Calculated properties

Crystal & Space group & Case & Method & Remark & Result & experimental value \\
\hline
Co$_{3}$Si(100) surface & #139 & slab thickness = 3.5 Å & r²SCAN & - & net moment 1.2 μB/atom & - \\
CsYMnBr$_{6}$ & #149 & - & r²SCAN & doubtful & hole mass (harmonic mean over directions) 4.199 m_e & - \\
TiGeN$_{2}$O(010) surface & #9 & slab thickness = 12.0 Å & HSE & - & mean distance to the nearest neighbour 1.777 Å; distance between the film's outermost nuclei 11.54 Å; shortest distance between two atoms 1.720 Å & - \\
Ruddlesden–Popper NaPrTiO$_{4}$(100) surface & - & slab thickness = 3.7 Å & r²SCAN & - & surface energy 0.8 J/m2 & - \\
Pd$_{2}$SnSe$_{3}$ & #147 & neutral neon at an interstitial site, 36-atom supercell & GGA-PBEsol & - & density of states within about 0.4 eV of the Fermi level 0.469 states/eV per atom & - \\
Ta$_{2}$Pt$_{3}$S$_{2}$Se$_{8}$ & #2 & tantalum-site niobium, 1 of 4 replaced & SOGGA11 & doubtful: it includes the strain energy of another functional's geometry & substitution energy -0.1 eV & - \\
Be2Zn4SeTe5 & Cm & neutral Zn vacancy (site 3 of 4), 36-atom cell & HSE & - & calculated widest gap near the Fermi level 2.171 eV; calculated gap between filled and empty levels 0.000 eV & - \\
V$_{5}$Al$_{2}$C$_{3}$ & #166 & - & GGA-PBEsol & - & density of states within about 0.4 eV of the Fermi level 0.504 states/eV per atom & - \\
CaNiRuGe2 & I-4m2 & (100) surface, 6.0 Å film & r²SCAN & - & density of states within about 0.2 eV of the Fermi level 0.625 states/eV per atom & - \\
Cs$_{2}$PbBrI$_{3}$(100) surface & #71 & slab thickness = 8.8 Å & GGA-PBEsol & - & surface energy 0.1 J/m2 & - \\
Ba4InO & - & (001) film, about 9 Å thick (on the ordered crystal's own axes), with Sr for the outermost Ba & HSEsol & doubtful: this k-mesh is coarse for a metal & work function 2.3 eV & - \\
LaNbSi$_{3}$(11$\bar{2}$0) surface & #194 & slab thickness = 6.2 Å & HSE & - & density of states within about 0.2 eV of the Fermi level 0.413 states/eV per atom & - \\
Pd$_{5}$Al$_{3}$ & #55 & aluminum-site lithium (8-fold site), 1 of 12 replaced & r²SCAN & - & lattice constant a 5.367 Å; lattice constant b 10.50 Å; lattice constant c 4.026 Å; mean distance from the doped site to its 8 nearest neighbours 2.566 Å; change in volume per atom -0.779 % & - \\
MgY$_{2}$GeO$_{6}$(11$\bar{2}$0) surface & #148 & slab thickness = 5.4 Å & HISS & - & electron affinity 2.2 eV & - \\
PdNi2 & Immm & (100) surface, 6.5 Å film & r²SCAN & - & density of states within about 0.2 eV of the Fermi level 1.134 states/eV per atom; spin polarisation near the Fermi level -73.12 %; largest spin moment on one atom 0.981 μB & - \\
In$_{8}$Se & - & (100) thin film, ~11 Å thick, outermost In replaced by Fe & r²SCAN & - & density of states within about 0.2 eV of the Fermi level 0.495 states/eV per atom; spin polarisation near the Fermi level -39.18 %; largest spin moment on one atom 3.129 μB & - \\
SrMoO3 & Imma & - & MS1 & - & energy of formation -2.5 eV/atom & SrMoO3 (Pm-3m): formation enthalpy -306 kcal/mol (298 K) \\
RaSb$_{2}$O$_{6}$ & #162 & - & r²SCAN & - & mean electron mass 0.39 m_e & - \\
Ta$_{7}$V$_{6}$(10$\bar{1}$1) surface & #166 & slab thickness = 8.6 Å & r²SCAN+rVV10 & - & density of states within about 0.2 eV of the Fermi level 1.164 states/eV per atom & - \\
Ru4RhNi & P3m1 & - & PET-OMat-S (machine-learned potential) & - & lowest optical phonon at the zone centre (negative if imaginary) 76.82 cm⁻¹ & - \\
Mg$_{4}$Pt$_{2}$Ga$_{3}$ & #12 & - & HSE & - & density of states within about 0.2 eV of the Fermi level 0.205 states/eV per atom & - \\
InGa$_{2}$Al$_{3}$N$_{6}$ & #157 & - & r²SCAN & - & lattice constant a 5.545 Å; lattice constant c 5.188 Å & - \\
Si$_{6}$C$_{5}$Ge & #6 & carbon-site nitrogen (site 3 of 5), 1 of 10 replaced & r²SCAN+SOC & - & density of states within about 0.4 eV of the Fermi level 0.113 states/eV per atom & - \\
simple cubic Po(311) surface & - & slab thickness = 5.0 Å & r²SCAN & - & density of states within about 0.2 eV of the Fermi level 0.651 states/eV per atom & - \\
Cs$_{3}$ClBr$_{2}$ & #164 & neutral vacant cesium site (next to 3 Br and 3 Cl), 24-atom simulation cell, with respect to the elemental phases & GGA-PBEsol & - & defect formation energy 5.0 eV & - \\
Sc$_{2}$InGaO$_{6}$ & #146 & neutral vacant scandium site (site 2 of 2), 40-atom supercell & HSEsol & - & calculated widest gap near the Fermi level 2.667 eV; calculated gap between filled and empty levels 1.421 eV; net spin moment of the cell 3 μB; largest spin moment on one atom 0.689 μB & - \\
HfRhNiSn & #216 & neutral rhodium antisite on the hafnium site, 32-atom simulation cell, with respect to the elemental phases & LAK & doubtful: it includes the strain energy of another functional's geometry & defect formation energy 1.5 eV & - \\
AlB2-type BaGa$_{2}$(11$\bar{2}$0) surface & - & slab thickness = 4.4 Å & r²SCAN & - & mean distance to the nearest neighbour 2.766 Å; distance between the film's outermost nuclei 2.434 Å; shortest distance between two atoms 2.362 Å & - \\
MnAu$_{12}$Cu$_{3}$ & #123 & neutral gold antisite on the copper site (site 2 of 2), 32-atom supercell & GGA-PBEsol & doubtful & density of states within about 0.4 eV of the Fermi level 0.365 states/eV per atom & - \\
V$_{4}$MoPt$_{5}$ & #123 & - & r²SCAN+SOC & doubtful: it includes the strain energy of another functional's geometry & energy of formation -0.5 eV/atom & - \\
Mg2LaInSi & I4mm & (100) surface, 6.6 Å film & mBEEF & - & work function 3.8 eV & - \\
Ti$_{5}$Zn$_{2}$Ga$_{5}$ & #12 & neutral vacant titanium site (next to 6 Ga, 2 Ti and 4 Zn), 36-atom simulation cell, with respect to the elemental phases & GGA-PBEsol & - & defect formation energy 2.2 eV & - \\